Computed values

formula  space group  theory  theoretical electronic band gap [eV]
rhombohedral Mo3C2P  R32  DFT (LDA)  0.0